First-principles data

With HSE06+D3, we obtain for trigonal AlSF [P3m1] a mh* (harmonic average over directions) of 1.961 mₑ.

With DFT (r2SCAN), we obtain for the rhombohedral Li₂HCl(112̄0) surface [R3̄m] (8.3 Å film) a conduction band minimum below the vacuum level of 1.33 eV.

Calculations on the neutral V_{Pt} defect in orthorhombic Pt₂RhB [Pmmn] (32-atom cell, from the pure elements) with DFT (r2SCAN) yield an E_form of 1.25 eV.

With rVV10, we obtain for a neutral S-on-W antisite (site 2 of 2) in Ta2W2S3Se5 [P3m1] (36-atom cell, from the pure elements) an E_form of 4.02 eV.

Calculations on the Al_{Cu} defect in orthorhombic CuBa₂O₃ [Immm] (1 in 5) with DFT (PBEsol) yield an energy of substitution of -3.64 eV.

Calculations on a thin (0001)-oriented layer of Sn₃Ni₂ (about 12 Å thick) with DFT (PBEsol) (remark: doubtful) yield a density of states within about 0.2 eV of the Fermi energy of 0.492 states/eV per atom.

Calculations on trigonal ordered Hf₀.₆₂₅Zr₀.₃₇₅C [P3m1] with DFT (r2SCAN) yield a density of states within about 0.4 eV of the Fermi energy of 0.185 states/eV per atom.

With hybrid DFT (HSE06), we obtain for the (110) surface of Ca2Nb2O7 [C2/m] (5.5 Å film) a theoretical bandgap energy of 5.55 eV. Measurements on bulk Ca2Nb2O7 (phase not stated) find a band gap of 4.3 eV (powder).